Simulation summary

Calculations on a (01-12)-oriented Cu2NiMn3O8 surface [R-3m] (top layer half a layer of Cu, then 2 O, from the bulk band edges) with HSE06 yield an ionization energy of 5.08 eV.
Calculations on a Si-site vacancy in BaCa2MgSi2O8 [P-3] with r²SCAN with HSE06 band edges yield a (2+/3+) CTL above the VBM of 0.62 eV, a (2+/3+) CTL below the CBM of 6.31 eV, a (+/2+) CTL above the VBM of 1.73 eV, a (+/2+) CTL below the CBM of 5.21 eV, a (0/+) CTL above the VBM of 1.90 eV and a donor ionization energy (0/+) of 5.04 eV.